Simulation summary

strontium ruthenium indium oxide (Sr2RuInO6) [#225] was studied in GGA-PBEsol (remark: not the ground state; doubtful: the gap is so narrow that the bands may be inverted), where its electron effective mass equals 1.45 m_0. Within HSE, WCu intermetallic [#123] (on the lattice of WIr) is found to have an electronic DOS in a window of about ±0.2 eV centered on the Fermi energy of 0.440 states/eV per atom and an average Fermi velocity of 6.921 10⁵ m/s. Within GGA-PBEsol, zinc metastannate [#38] is found to have an electron effective mass of 0.23 m_0. Within r2SCAN+D3(BJ), Hf2SnSe6 [P-3m1] (+1.5% biaxial strain in the (0001) plane, other dimensions held) is found to have a strain energy per atom of 5.168 meV per atom and an average in-plane stress (σxx + σyy)/2 (tensile > 0) of 2.086 GPa. Sn2Si2CGe3 [Amm2] (at 8 GPa) was studied in r²SCAN (remark: without LO-TO splitting), where its highest Γ-point phonon frequency equals 568 cm-1. Within r²SCAN, SrCaAuAg intermetallic [#216] is found to have an EPC constant λ of 0.429 and a mean free path of electrons at room temperature of 7.394 nm. Ca2Ga4Se3S5 [Pm] was studied in GGA-PBEsol (remark: doubtful), where its mh* (harmonic average over directions) equals 0.632 m_0. copper titanium sulfide (Cu2TiS3) [#12] was studied in GGA-PBEsol, where its volume per atom equals 16 Å³ per atom. Al4P3Sb [#38] (-1% uniaxial strain along [100]) was studied in GGA-PBEsol, where its maximum first-shell Sb–neighbour separation r_max equals 2.577 angstrom and its average lateral strain equals 0.256 %. Within GGA-PBEsol, rocksalt niobium carbide (+2% biaxial strain in the (110) plane, other dimensions held) is found to have an EPC constant λ of 0.953 and a mean free path of electrons at room temperature of 3.207 nm. Experimentally, unstrained NbC (Fm-3m) has an electron–phonon coupling constant of 0.61. BaSrAuZn intermetallic [#160] was studied in GGA-PBEsol, where its elastic stiffness constant C13 equals 9.45 GPa, its elastic stiffness constant C33 equals 19.97 GPa, its elastic stiffness constant C44 equals 5.72 GPa, its Drude ħω_p (rms average over x, y and z) equals 3.540 eV, its free-carrier plasma energy in the ab plane equals 3.709 eV and its unscreened plasma frequency along c equals 3.176 eV. BaSr3Pd4Ag2 intermetallic [#5] was studied in GAM, where its volume per atom equals 28 Å³ per atom.